Relaxed structures from a DFT study of Sb substituting for Si at the coincidence interface of tetragonal MoSi2(110) with Ru(0001)

They can include metastable forms and reference structures, such as a clean host or a free molecule. Learned potentials proposed many of the starting structures, and made any amorphous part.

A periodic cell (Mo42Ru76SbSi83), relaxed in r2SCAN with the first 40 atoms held:
202
Lattice="11.2827 3.9183 0 2.2264 11.755 0 -0.1415 0.4858 22.0889" pbc="T T T"
Ru 4.517 6.763 18.339
Ru 7.718 11.385 18.328
Ru 2.118 11.882 18.348
Ru 8.414 4.146 18.404
Ru 5.794 4.339 18.433
Ru 3.049 4.601 18.406
Ru 10.044 6.391 18.44
Ru 10.327 11.201 18.42
Ru 9.198 13.716 18.431
Ru 4.152 2.087 18.53
Ru 1.459 2.294 18.458
Ru 1.868 7.049 18.457
Ru 11.603 8.72 18.48
Ru 8.821 8.961 18.473
Ru 7.291 6.722 18.571
Ru 6.128 9.218 18.63
Ru 3.401 9.275 18.559
Ru 4.854 11.588 18.589
Ru 11.992 13.379 18.613
Si 0.218 2.161 20.59
Si 4.746 4.825 20.564
Si 9.343 4.796 20.554
Si 2.537 6.048 20.6
Si 4.74 10 20.601
Si 9.266 10.03 20.606
Si 9.257 12.56 20.561
Mo 2.497 3.477 20.746
Mo 4.809 7.426 20.72
Si 2.464 8.647 20.668
Si 7.117 8.63 20.689
Mo 2.495 11.251 20.725
Mo 6.958 11.342 20.727
Mo 11.532 11.267 20.733
Si 4.717 12.712 20.682
Si 4.84 2.19 20.785
Mo 7.038 3.479 20.784
Si 7.064 5.976 20.786
Mo 9.29 7.379 20.767
Si 11.446 14.008 20.783
Si 11.501 8.676 20.881
Si 3.795 6.261 0.829
Si 6.019 10.172 0.838
Si 3.751 11.462 0.845
Si 8.26 11.473 0.838
Si 1.523 2.331 0.866
Si 6.065 2.344 0.896
Si 3.781 3.636 0.855
Si 8.307 3.633 0.864
Mo 1.534 4.949 0.878
Mo 6.034 4.95 0.884
Mo 10.564 4.936 0.886
Si 8.309 6.25 0.879
Si 1.506 7.549 0.858
Si 10.52 7.54 0.912
Si 6.038 7.561 0.852
Mo 3.777 8.855 0.864
Mo 8.279 8.876 0.867
Si 10.544 10.172 0.854
Mo 6.004 12.786 0.873
Mo 10.532 12.761 0.877
Si 12.808 14.084 0.872
Si 0.388 1.667 3.125
Mo 2.654 2.986 3.132
Mo 7.174 2.985 3.136
Si 4.921 4.296 3.13
Si 9.443 4.296 3.128
Si 2.637 5.591 3.118
Si 7.154 5.591 3.122
Mo 4.91 6.908 3.118
Mo 9.416 6.904 3.136
Si 2.655 8.22 3.111
Si 7.169 8.223 3.115
Si 11.686 8.215 3.124
Si 4.887 9.513 3.113
Si 9.4 9.516 3.121
Mo 2.635 10.819 3.132
Mo 7.148 10.825 3.128
Mo 11.667 10.821 3.129
Si 4.896 12.134 3.128
Si 9.412 12.133 3.127
Si 7.126 13.428 3.13
Si 11.647 13.423 3.12
Si 3.814 6.278 5.297
Si 1.533 2.334 5.399
Si 6.059 2.342 5.396
Si 3.767 3.623 5.395
Si 8.294 3.636 5.391
Mo 1.5 4.937 5.358
Mo 6.037 4.946 5.387
Mo 10.554 4.944 5.391
Si 8.304 6.253 5.393
Si 10.53 7.545 5.392
Si 1.493 7.56 5.375
Si 6.025 7.56 5.384
Mo 3.766 8.867 5.384
Mo 8.286 8.865 5.375
Si 6.033 10.185 5.391
Si 10.544 10.179 5.39
Si 3.751 11.474 5.39
Si 8.259 11.472 5.391
Mo 6.012 12.785 5.388
Mo 10.528 12.786 5.383
Si 12.801 14.101 5.386
Mo 7.182 3.001 7.646
Mo 4.949 6.937 7.627
Si 7.191 8.235 7.609
Si 9.381 9.526 7.646
Mo 7.136 10.837 7.635
Mo 11.625 10.841 7.634
Si 11.63 13.432 7.632
Si 0.398 1.672 7.687
Mo 2.641 2.948 7.659
Si 5.001 4.243 7.666
Si 9.442 4.296 7.686
Sb 2.664 5.614 7.715
Si 7.167 5.604 7.671
Mo 9.421 6.889 7.654
Si 11.602 8.173 7.677
Si 2.632 8.321 7.66
Si 4.91 9.524 7.659
Mo 2.642 10.832 7.651
Si 4.896 12.131 7.681
Si 9.384 12.139 7.663
Si 7.124 13.424 7.654
Si 6.071 7.59 9.744
Si 10.487 10.282 9.846
Mo 10.521 12.775 9.837
Si 8.345 13.998 9.844
Si 12.715 14.073 9.843
Mo 1.427 4.887 9.949
Mo 10.597 4.911 9.891
Mo 6.03 4.984 9.888
Mo 3.777 8.867 9.868
Mo 8.272 8.879 9.853
Si 3.792 11.381 9.94
Mo 6.014 12.837 9.895
Si 1.535 2.319 10.033
Si 3.821 3.682 9.984
Si 8.292 6.217 10.024
Si 10.425 7.61 9.954
Si 6.059 10.18 10.046
Si 8.304 3.693 10.072
Si 1.535 7.517 10.085
Si 8.216 11.456 10.068
Si 3.805 6.337 10.187
Ru 5.576 2.858 12.02
Ru 11.431 7.023 12.01
Ru 3.636 12.485 12.039
Ru 2.874 3.044 12.067
Ru 5.954 7.511 12.146
Ru 10.271 9.518 12.052
Ru 2.126 10.231 12.097
Ru 7.23 5.04 12.213
Ru 4.43 5.251 12.217
Ru 8.733 7.282 12.152
Ru 3.223 7.737 12.24
Ru 7.515 9.846 12.188
Ru 4.814 10.024 12.171
Ru 11.762 11.901 12.196
Ru 9.143 12.095 12.219
Ru 10.588 14.282 12.195
Ru 9.845 4.853 12.295
Ru 1.766 5.559 12.301
Ru 6.384 12.194 12.27
Ru 4.204 2.095 14.246
Ru 11.573 8.69 14.246
Ru 10.388 11.116 14.241
Ru 2.185 11.797 14.247
Ru 1.482 2.311 14.258
Ru 8.458 4.143 14.347
Ru 5.789 4.359 14.294
Ru 3.001 4.545 14.281
Ru 10.05 6.468 14.261
Ru 7.299 6.664 14.25
Ru 4.567 6.847 14.265
Ru 8.835 8.904 14.272
Ru 6.09 9.113 14.251
Ru 3.38 9.338 14.293
Ru 7.657 11.371 14.331
Ru 4.899 11.599 14.273
Ru 11.957 13.458 14.259
Ru 9.145 13.696 14.253
Ru 1.822 7.089 14.352
Ru 9.902 4.87 16.293
Ru 4.454 5.232 16.286
Ru 9.104 12.097 16.28
Ru 5.601 2.778 16.372
Ru 2.898 2.986 16.352
Ru 7.173 5.124 16.39
Ru 1.708 5.48 16.381
Ru 11.467 7.124 16.378
Ru 8.723 7.337 16.356
Ru 5.988 7.552 16.391
Ru 3.271 7.773 16.363
Ru 10.258 9.577 16.38
Ru 7.507 9.773 16.364
Ru 4.795 10.012 16.375
Ru 2.071 10.224 16.382
Ru 11.778 11.876 16.351
Ru 6.317 12.278 16.381
Ru 3.605 12.479 16.352
Ru 10.643 14.296 16.376

A periodic cell (Mo42Ru76SbSi83), relaxed in r2SCAN with the first 40 atoms held:
202
Lattice="11.2827 3.9183 0 2.2264 11.755 0 -0.1415 0.4858 22.0889" pbc="T T T"
Ru 4.517 6.763 18.339
Ru 7.718 11.385 18.328
Ru 2.118 11.882 18.348
Ru 8.414 4.146 18.404
Ru 5.794 4.339 18.433
Ru 3.049 4.601 18.406
Ru 10.044 6.391 18.44
Ru 10.327 11.201 18.42
Ru 9.198 13.716 18.431
Ru 4.152 2.087 18.53
Ru 1.459 2.294 18.458
Ru 1.868 7.049 18.457
Ru 11.603 8.72 18.48
Ru 8.821 8.961 18.473
Ru 7.291 6.722 18.571
Ru 6.128 9.218 18.63
Ru 3.401 9.275 18.559
Ru 4.854 11.588 18.589
Ru 11.992 13.379 18.613
Si 0.218 2.161 20.59
Si 4.746 4.825 20.564
Si 9.343 4.796 20.554
Si 2.537 6.048 20.6
Si 4.74 10 20.601
Si 9.266 10.03 20.606
Si 9.257 12.56 20.561
Mo 2.497 3.477 20.746
Mo 4.809 7.426 20.72
Si 2.464 8.647 20.668
Si 7.117 8.63 20.689
Mo 2.495 11.251 20.725
Mo 6.958 11.342 20.727
Mo 11.532 11.267 20.733
Si 4.717 12.712 20.682
Si 4.84 2.19 20.785
Mo 7.038 3.479 20.784
Si 7.064 5.976 20.786
Mo 9.29 7.379 20.767
Si 11.446 14.008 20.783
Si 11.501 8.676 20.881
Si 3.798 6.256 0.831
Si 6.023 10.168 0.836
Si 10.544 10.165 0.846
Si 3.754 11.46 0.844
Si 8.263 11.469 0.837
Si 1.526 2.328 0.867
Si 6.068 2.34 0.896
Si 3.784 3.632 0.857
Si 8.31 3.63 0.864
Mo 1.537 4.944 0.879
Mo 6.037 4.945 0.886
Mo 10.567 4.932 0.887
Si 8.312 6.245 0.88
Si 1.509 7.544 0.854
Si 10.524 7.536 0.914
Si 6.038 7.553 0.859
Mo 3.78 8.851 0.862
Mo 8.28 8.87 0.867
Mo 6.007 12.782 0.873
Mo 10.535 12.756 0.875
Si 12.81 14.08 0.87
Si 0.395 1.66 3.126
Mo 2.66 2.979 3.135
Mo 7.18 2.977 3.137
Si 4.926 4.291 3.134
Si 9.449 4.289 3.129
Si 2.649 5.581 3.129
Si 7.157 5.583 3.126
Mo 4.91 6.896 3.129
Mo 9.423 6.897 3.139
Si 2.667 8.21 3.099
Si 7.173 8.212 3.116
Si 11.697 8.206 3.13
Si 4.897 9.506 3.106
Si 9.404 9.504 3.119
Mo 2.641 10.812 3.13
Mo 7.155 10.818 3.125
Mo 11.666 10.808 3.117
Si 4.903 12.127 3.127
Si 9.415 12.124 3.122
Si 7.132 13.422 3.13
Si 11.651 13.418 3.115
Si 1.474 7.519 5.291
Si 1.545 2.327 5.401
Si 6.061 2.334 5.399
Si 3.776 3.618 5.4
Si 8.296 3.628 5.39
Mo 1.528 4.932 5.387
Mo 6.046 4.935 5.388
Mo 10.565 4.933 5.392
Si 3.799 6.236 5.373
Si 8.312 6.243 5.395
Si 6.028 7.538 5.382
Si 10.544 7.532 5.398
Mo 8.293 8.849 5.375
Mo 3.794 8.864 5.354
Si 6.048 10.174 5.384
Si 10.546 10.156 5.389
Si 3.763 11.467 5.388
Si 8.268 11.462 5.388
Mo 6.023 12.775 5.388
Mo 10.536 12.774 5.382
Si 12.809 14.095 5.381
Mo 7.171 2.996 7.646
Mo 4.944 6.868 7.647
Si 7.206 8.206 7.613
Si 9.396 9.495 7.641
Mo 7.155 10.823 7.636
Mo 11.621 10.768 7.615
Si 11.562 13.471 7.635
Si 0.415 1.676 7.688
Mo 2.658 2.967 7.656
Si 4.933 4.279 7.668
Si 9.452 4.297 7.686
Si 2.646 5.47 7.686
Si 7.183 5.576 7.671
Mo 9.44 6.875 7.652
Sb 2.614 8.176 7.685
Si 11.669 8.189 7.662
Si 4.975 9.54 7.674
Mo 2.661 10.85 7.661
Si 4.914 12.136 7.683
Si 9.401 12.111 7.664
Si 7.136 13.425 7.655
Si 6.1 7.551 9.756
Si 10.511 10.248 9.826
Mo 10.543 12.752 9.84
Si 8.365 13.981 9.849
Mo 1.489 4.89 9.891
Mo 10.613 4.905 9.891
Mo 6.05 4.963 9.883
Si 10.458 7.606 9.928
Mo 3.84 8.855 9.932
Mo 8.294 8.859 9.852
Mo 6.032 12.829 9.895
Si 12.722 14.073 9.861
Si 1.551 2.319 10.027
Si 3.836 3.668 9.964
Si 8.312 6.207 10.028
Si 3.772 6.262 10.043
Si 3.812 11.38 9.95
Si 8.315 3.687 10.077
Si 6.088 10.172 10.061
Si 8.239 11.437 10.069
Si 1.543 7.448 10.221
Ru 5.568 2.864 12.008
Ru 11.434 7.036 11.991
Ru 3.634 12.49 12.044
Ru 2.872 3.054 12.061
Ru 10.263 9.531 12.057
Ru 2.12 10.241 12.11
Ru 7.224 5.051 12.21
Ru 4.414 5.277 12.173
Ru 8.729 7.291 12.158
Ru 5.943 7.534 12.153
Ru 3.234 7.727 12.242
Ru 7.516 9.853 12.187
Ru 4.816 10.035 12.19
Ru 11.743 11.916 12.238
Ru 9.135 12.103 12.221
Ru 10.586 14.288 12.196
Ru 9.839 4.861 12.29
Ru 1.75 5.559 12.288
Ru 6.377 12.199 12.277
Ru 4.201 2.103 14.245
Ru 11.568 8.693 14.24
Ru 2.182 11.805 14.248
Ru 1.483 2.317 14.256
Ru 8.452 4.149 14.345
Ru 5.779 4.367 14.282
Ru 3.002 4.554 14.269
Ru 10.05 6.471 14.259
Ru 7.296 6.668 14.252
Ru 4.568 6.841 14.262
Ru 8.834 8.906 14.275
Ru 6.092 9.119 14.257
Ru 3.376 9.338 14.291
Ru 10.374 11.12 14.252
Ru 7.652 11.376 14.333
Ru 4.895 11.606 14.283
Ru 11.956 13.472 14.27
Ru 9.139 13.704 14.254
Ru 1.819 7.087 14.353
Ru 2.897 2.993 16.348
Ru 9.899 4.873 16.293
Ru 4.451 5.234 16.283
Ru 9.099 12.102 16.283
Ru 5.599 2.784 16.371
Ru 7.169 5.124 16.388
Ru 1.708 5.479 16.378
Ru 11.466 7.127 16.376
Ru 8.723 7.338 16.356
Ru 5.985 7.553 16.391
Ru 3.27 7.773 16.361
Ru 10.257 9.577 16.381
Ru 7.507 9.775 16.366
Ru 4.793 10.014 16.376
Ru 2.071 10.228 16.386
Ru 11.777 11.878 16.352
Ru 6.316 12.282 16.383
Ru 3.602 12.484 16.354
Ru 10.639 14.301 16.377

A slab (Mo42Ru76SbSi83), relaxed in r2SCAN with the first 40 atoms held:
202
Lattice="11.2827 3.9183 0 2.2264 11.755 0 0 0 32.8" pbc="T T F"
Ru 11.174 4.045 12.641
Ru 4.517 6.763 12.632
Ru 7.718 11.385 12.621
Ru 8.414 4.146 12.697
Ru 5.794 4.339 12.726
Ru 3.049 4.601 12.699
Ru 10.044 6.391 12.733
Ru 10.327 11.201 12.713
Ru 9.198 13.716 12.724
Ru 4.152 2.087 12.823
Ru 1.459 2.294 12.751
Ru 1.868 7.049 12.75
Ru 11.603 8.72 12.773
Ru 8.821 8.961 12.766
Ru 7.291 6.722 12.864
Ru 6.128 9.218 12.923
Ru 3.401 9.275 12.852
Ru 4.854 11.588 12.882
Ru 11.992 13.379 12.906
Si 9.343 4.796 14.847
Si 4.746 4.825 14.857
Si 2.537 6.048 14.893
Si 11.501 6.079 14.883
Si 4.74 10 14.894
Si 9.266 10.03 14.899
Si 9.257 12.56 14.854
Si 2.491 0.957 14.975
Mo 2.497 3.477 15.039
Mo 4.809 7.426 15.013
Si 2.464 8.647 14.961
Si 7.117 8.63 14.982
Mo 2.495 11.251 15.018
Mo 6.958 11.342 15.02
Mo 11.532 11.267 15.026
Si 4.84 2.19 15.078
Mo 7.038 3.479 15.077
Si 7.064 5.976 15.079
Mo 9.29 7.379 15.06
Si 11.446 14.008 15.076
Si 11.501 8.676 15.174
Sb 8.494 4.168 4.469
Ru 1.366 0.728 6.511
Ru 5.614 2.788 6.507
Ru 2.911 3.01 6.505
Ru 10.009 4.91 6.488
Ru 7.087 5.135 6.471
Ru 4.456 5.257 6.515
Ru 1.713 5.475 6.503
Ru 11.449 7.119 6.505
Ru 8.722 7.359 6.511
Ru 5.994 7.535 6.509
Ru 3.247 7.743 6.511
Ru 10.273 9.592 6.507
Ru 7.505 9.796 6.508
Ru 4.787 10.036 6.497
Ru 2.077 10.203 6.511
Ru 11.801 11.885 6.502
Ru 9.078 12.079 6.518
Ru 6.353 12.27 6.509
Ru 10.6 14.216 6.465
Ru 4.204 2.098 8.539
Ru 1.482 2.313 8.543
Ru 11.234 3.949 8.54
Ru 8.476 4.161 8.537
Ru 5.769 4.359 8.546
Ru 3.002 4.572 8.527
Ru 10.027 6.465 8.538
Ru 4.566 6.863 8.535
Ru 1.828 7.058 8.54
Ru 11.57 8.709 8.528
Ru 8.835 8.922 8.536
Ru 6.086 9.124 8.54
Ru 3.376 9.329 8.53
Ru 10.393 11.168 8.529
Ru 7.626 11.376 8.54
Ru 4.915 11.588 8.538
Ru 9.175 13.671 8.542
Ru 7.295 6.664 8.551
Ru 11.932 13.45 8.553
Ru 1.384 0.719 10.644
Ru 2.902 2.996 10.635
Ru 9.89 4.868 10.576
Ru 4.45 5.243 10.567
Ru 3.261 7.77 10.643
Ru 11.8 11.869 10.636
Ru 9.091 12.09 10.572
Ru 5.612 2.782 10.671
Ru 7.185 5.111 10.664
Ru 1.713 5.49 10.664
Ru 11.463 7.13 10.669
Ru 8.72 7.342 10.651
Ru 5.986 7.552 10.666
Ru 10.255 9.594 10.677
Ru 7.505 9.787 10.651
Ru 4.788 10.014 10.66
Ru 2.064 10.215 10.685
Ru 6.317 12.284 10.672
Ru 10.643 14.317 10.662
Si 3.642 4.12 17.246
Si 3.655 6.744 17.221
Si 5.895 8.041 17.248
Mo 3.636 9.338 17.248
Si 5.88 10.654 17.227
Si 10.405 10.655 17.244
Si 3.61 11.946 17.233
Si 12.65 11.95 17.247
Si 8.121 11.956 17.227
Mo 3.636 1.513 17.256
Si 1.382 2.814 17.255
Si 5.925 2.826 17.282
Si 8.167 4.116 17.253
Mo 1.395 5.431 17.264
Mo 5.893 5.432 17.27
Mo 10.424 5.419 17.273
Si 8.168 6.733 17.268
Si 10.382 8.025 17.303
Mo 8.139 9.357 17.254
Mo 10.392 13.243 17.261
Si 12.666 14.566 17.26
Si 4.766 2.156 19.522
Mo 2.516 3.468 19.521
Mo 7.036 3.465 19.521
Si 4.782 4.779 19.527
Si 9.3 4.776 19.519
Si 2.506 6.076 19.527
Si 7.015 6.072 19.521
Si 11.531 6.067 19.517
Mo 4.765 7.386 19.518
Mo 9.28 7.386 19.528
Si 2.516 8.696 19.507
Si 7.029 8.702 19.512
Si 11.553 8.699 19.524
Si 4.748 9.99 19.505
Si 9.263 9.995 19.519
Mo 2.496 11.3 19.518
Mo 7.011 11.306 19.514
Mo 11.532 11.299 19.518
Si 4.756 12.613 19.519
Si 9.276 12.614 19.522
Si 11.511 13.904 19.515
Mo 3.644 1.506 21.77
Si 1.393 2.815 21.786
Si 5.917 2.818 21.805
Si 3.636 4.113 21.785
Si 8.153 4.113 21.783
Mo 1.383 5.425 21.779
Mo 5.898 5.432 21.776
Mo 10.41 5.423 21.785
Si 3.647 6.735 21.783
Si 8.158 6.733 21.797
Si 5.889 8.03 21.779
Si 10.402 8.035 21.787
Mo 3.632 9.341 21.768
Mo 8.147 9.347 21.773
Si 5.89 10.656 21.774
Si 10.413 10.656 21.78
Si 3.612 11.949 21.779
Si 8.132 11.955 21.776
Si 12.652 11.954 21.779
Mo 10.403 13.254 21.773
Si 12.654 14.569 21.787
Mo 7.001 3.447 23.98
Mo 2.501 3.463 24.027
Mo 4.776 7.378 24.019
Mo 9.281 7.407 24.023
Si 4.749 9.983 24.048
Mo 2.507 11.287 24.016
Mo 7.01 11.308 24.014
Mo 11.537 11.305 24.023
Si 4.756 2.153 24.06
Si 4.798 4.777 24.071
Si 9.281 4.767 24.095
Si 7.037 6.042 24.096
Si 2.501 6.064 24.066
Si 11.505 6.058 24.074
Si 2.523 8.691 24.055
Si 7.037 8.704 24.058
Si 11.549 8.701 24.072
Si 9.266 10.003 24.055
Si 4.75 12.614 24.054
Si 9.29 12.63 24.067
Si 11.496 13.937 24.094
Mo 3.618 1.511 26.206
Mo 1.387 5.42 26.225
Mo 5.949 5.422 26.24
Mo 10.37 5.397 26.228
Mo 3.664 9.303 26.206
Mo 8.157 9.396 26.21
Mo 10.42 13.3 26.241
Si 1.35 2.788 26.276
Si 5.924 2.829 26.264
Si 3.627 4.09 26.279
Si 3.73 6.7 26.278
Si 8.178 6.807 26.329
Si 5.909 8.031 26.274
Si 10.37 8.032 26.294
Si 5.909 10.673 26.271
Si 10.429 10.741 26.282
Si 3.584 11.908 26.294
Si 12.663 11.942 26.279
Si 8.098 11.988 26.277
Si 12.72 14.543 26.319

A slab (Mo42Ru76SbSi83), relaxed in r2SCAN with the first 40 atoms held:
202
Lattice="11.2827 3.9183 0 2.2264 11.755 0 0 0 32.8" pbc="T T F"
Ru 11.174 4.045 12.641
Ru 4.517 6.763 12.632
Ru 7.718 11.385 12.621
Ru 8.414 4.146 12.697
Ru 5.794 4.339 12.726
Ru 3.049 4.601 12.699
Ru 10.044 6.391 12.733
Ru 10.327 11.201 12.713
Ru 9.198 13.716 12.724
Ru 4.152 2.087 12.823
Ru 1.459 2.294 12.751
Ru 1.868 7.049 12.75
Ru 11.603 8.72 12.773
Ru 8.821 8.961 12.766
Ru 7.291 6.722 12.864
Ru 6.128 9.218 12.923
Ru 3.401 9.275 12.852
Ru 4.854 11.588 12.882
Ru 11.992 13.379 12.906
Si 9.343 4.796 14.847
Si 4.746 4.825 14.857
Si 2.537 6.048 14.893
Si 11.501 6.079 14.883
Si 4.74 10 14.894
Si 9.266 10.03 14.899
Si 9.257 12.56 14.854
Si 2.491 0.957 14.975
Mo 2.497 3.477 15.039
Mo 4.809 7.426 15.013
Si 2.464 8.647 14.961
Si 7.117 8.63 14.982
Mo 2.495 11.251 15.018
Mo 6.958 11.342 15.02
Mo 11.532 11.267 15.026
Si 4.84 2.19 15.078
Mo 7.038 3.479 15.077
Si 7.064 5.976 15.079
Mo 9.29 7.379 15.06
Si 11.446 14.008 15.076
Si 11.501 8.676 15.174
Sb 6.214 10.709 4.356
Ru 1.354 0.744 6.505
Ru 5.635 2.803 6.509
Ru 2.907 3.005 6.507
Ru 9.913 4.873 6.514
Ru 7.185 5.072 6.506
Ru 4.455 5.259 6.516
Ru 1.715 5.475 6.499
Ru 11.454 7.124 6.506
Ru 8.719 7.324 6.51
Ru 5.988 7.518 6.506
Ru 3.255 7.747 6.513
Ru 10.268 9.6 6.508
Ru 7.516 9.816 6.488
Ru 4.796 10.012 6.475
Ru 2.05 10.219 6.511
Ru 11.799 11.88 6.505
Ru 9.102 12.089 6.513
Ru 6.335 12.273 6.489
Ru 10.614 14.331 6.504
Ru 1.482 2.316 8.536
Ru 11.224 3.954 8.53
Ru 8.479 4.164 8.545
Ru 5.778 4.366 8.541
Ru 3 4.575 8.526
Ru 10.026 6.455 8.532
Ru 7.297 6.654 8.542
Ru 4.564 6.861 8.53
Ru 1.829 7.055 8.539
Ru 11.572 8.712 8.525
Ru 6.089 9.119 8.544
Ru 10.392 11.167 8.523
Ru 7.638 11.388 8.543
Ru 4.906 11.586 8.54
Ru 11.924 13.453 8.545
Ru 9.185 13.676 8.536
Ru 4.211 2.118 8.558
Ru 8.85 8.904 8.556
Ru 3.356 9.329 8.552
Ru 1.381 0.719 10.644
Ru 2.897 2.999 10.633
Ru 9.899 4.868 10.579
Ru 4.451 5.242 10.567
Ru 8.716 7.339 10.648
Ru 3.262 7.768 10.641
Ru 7.508 9.79 10.638
Ru 4.787 10.014 10.648
Ru 11.799 11.87 10.636
Ru 9.094 12.093 10.573
Ru 5.614 2.779 10.666
Ru 7.181 5.118 10.667
Ru 1.713 5.489 10.668
Ru 11.461 7.129 10.669
Ru 5.988 7.549 10.668
Ru 10.258 9.596 10.676
Ru 2.064 10.217 10.678
Ru 6.323 12.282 10.658
Ru 10.643 14.311 10.664
Si 3.642 4.119 17.245
Si 3.655 6.744 17.221
Si 5.895 8.041 17.248
Mo 3.636 9.338 17.249
Si 5.88 10.654 17.226
Si 10.405 10.655 17.244
Si 3.61 11.945 17.233
Si 12.65 11.95 17.247
Si 8.122 11.957 17.227
Mo 3.637 1.513 17.256
Si 1.382 2.814 17.255
Si 5.925 2.826 17.282
Si 8.167 4.116 17.252
Mo 1.395 5.431 17.264
Mo 5.894 5.433 17.27
Mo 10.424 5.419 17.272
Si 8.168 6.733 17.268
Si 10.382 8.025 17.302
Mo 8.139 9.358 17.254
Mo 10.393 13.243 17.26
Si 12.666 14.566 17.26
Si 4.766 2.156 19.521
Mo 2.516 3.468 19.521
Mo 7.036 3.465 19.521
Si 4.783 4.779 19.527
Si 9.3 4.776 19.519
Si 2.507 6.076 19.527
Si 7.015 6.072 19.521
Si 11.532 6.068 19.517
Mo 4.766 7.386 19.518
Mo 9.28 7.386 19.528
Si 2.516 8.696 19.507
Si 7.029 8.702 19.512
Si 11.554 8.699 19.523
Si 4.748 9.99 19.505
Si 9.263 9.995 19.518
Mo 2.496 11.301 19.518
Mo 7.011 11.307 19.514
Mo 11.532 11.299 19.518
Si 4.757 12.613 19.518
Si 9.277 12.614 19.521
Si 11.511 13.904 19.515
Mo 3.645 1.507 21.769
Si 1.394 2.815 21.786
Si 5.918 2.819 21.805
Si 3.637 4.114 21.785
Si 8.154 4.114 21.782
Mo 1.384 5.425 21.778
Mo 5.898 5.432 21.775
Mo 10.41 5.423 21.784
Si 3.647 6.735 21.782
Si 8.158 6.733 21.797
Si 5.889 8.03 21.779
Si 10.403 8.036 21.787
Mo 3.632 9.341 21.768
Mo 8.148 9.347 21.773
Si 5.891 10.656 21.774
Si 10.413 10.656 21.78
Si 3.613 11.949 21.778
Si 8.133 11.955 21.776
Si 12.652 11.954 21.779
Mo 10.403 13.255 21.772
Si 12.654 14.57 21.787
Mo 7.001 3.447 23.98
Mo 2.502 3.463 24.027
Mo 4.776 7.378 24.019
Mo 9.282 7.408 24.023
Si 4.749 9.984 24.048
Mo 2.508 11.288 24.016
Mo 7.01 11.308 24.013
Mo 11.538 11.305 24.023
Si 4.757 2.153 24.06
Si 4.798 4.777 24.07
Si 9.281 4.767 24.094
Si 7.038 6.042 24.095
Si 2.502 6.064 24.066
Si 11.506 6.058 24.073
Si 2.523 8.692 24.055
Si 7.038 8.704 24.058
Si 11.55 8.701 24.072
Si 9.266 10.004 24.055
Si 4.751 12.614 24.054
Si 9.29 12.63 24.066
Si 11.497 13.937 24.094
Mo 3.619 1.511 26.205
Mo 1.388 5.421 26.225
Mo 5.95 5.423 26.239
Mo 10.371 5.397 26.227
Mo 3.665 9.304 26.205
Mo 8.158 9.396 26.209
Mo 10.421 13.301 26.24
Si 1.351 2.789 26.275
Si 5.924 2.829 26.263
Si 3.628 4.091 26.279
Si 3.73 6.701 26.278
Si 8.179 6.807 26.329
Si 5.91 8.031 26.274
Si 10.37 8.032 26.294
Si 5.91 10.674 26.271
Si 10.43 10.741 26.282
Si 3.585 11.908 26.294
Si 12.664 11.943 26.279
Si 8.098 11.988 26.276
Si 12.721 14.543 26.319
